Computed values

With RPBE, we obtain for MnPdAu(001) surface (space group P1) (slab: large) a RPBE ΔE_ads(*O) of 1.00 eV.
Calculations on Co2FeSi(221) surface (space group Cmcm) with RPBE yield a RPBE ΔE_ads(*O) of -0.49 eV, a RPBE ΔE_ads(*C) of 1.84 eV and a difference in energy of adsorption (C minus O) at the GGA-RPBE level of 2.33 eV.
With RPBE, we obtain for Fe3Ga2(001) surface (space group C2/m) (slab: large) a RPBE ΔE_ads(*O) of -0.15 eV.
Calculations on Ca2Ir2O7(111) surface (space group Fd-3m) with RPBE yield a RPBE ΔE_ads(*O) of 1.57 eV, an OOH adsorption energy using the revised PBE functional of Hammer, Hansen and Nørskov of 3.23 eV and an O adsorption energy minus OOH adsorption energy (RPBE) of -1.66 eV.
With RPBE, we obtain for the (110) surface of Y2PdAu3 (space group P4mm) (remark: relaxed again to a volume 12% larger than its try's) a RPBE ΔE_ads(*O) of 0.03 eV, a CO adsorption energy using the revised PBE functional of Hammer, Hansen and Nørskov of -0.72 eV and an O adsorption energy minus CO adsorption energy (RPBE) of 0.76 eV.
Calculations on the (001) surface of Ti18Al5Sn7N9 (space group Cm) with RPBE yield a RPBE ΔE_ads(*O) of 0.01 eV.
Calculations on La2CoO4(001) surface (space group I4/mmm) with RPBE yield a RPBE ΔE_ads(*O) of 1.11 eV, a CO adsorption energy using the revised PBE functional of Hammer, Hansen and Nørskov of -0.71 eV and an O adsorption energy minus CO adsorption energy (RPBE) of 1.82 eV.
Calculations on the (001) surface of CoNiPt (space group P2/m) (slab: large) with RPBE yield a RPBE ΔE_ads(*O) of 1.37 eV.